DFT results

Task: estimate the r²SCAN result for AlMoReO₆ in #102.
Answer: magnetic moment per atom 0.00 μ_B/atom

Q: What does r²SCAN give for Sn5Bi6 in R-3m?
A: The heat of formation is 0.10 eV/atom.

Q: What does r²SCAN give for Nb₉Ge₂Sb in #165?
A: The calculated band gap E_g is 0.00 eV.

Q: What does r²SCAN give for Li₂Ca₆Sc₄O₁₁ in #166?
A: The mass per unit volume is 3.36 g/cc, the energy above the convex hull of competing phases is 113 meV/atom, the cohesive energy is 5.72 eV/atom and the DOS(E_F) is 0.26 per eV per atom.

Task: estimate the r2SCAN+rVV10 result for the (110) surface of Y₄CoSc₃W₄O₂₄ in #9 (spin polarisation off) (remark: may be polar).
Answer: γ_surf 1.62 J m-2

Task: estimate the r²SCAN result for the (111̄) surface of AgCuO₂ in #14.
Answer: γ_surf 1.03 J m-2

Q: What does phonons alone in r2SCAN, at 300 K give for TaW2C2N in Amm2?
A: The electron mean free path at 300 K is 27.8 nm.

Task: estimate the r²SCAN result for LiTi₂CO₂ in #164.
Answer: incompressibility 170 GPa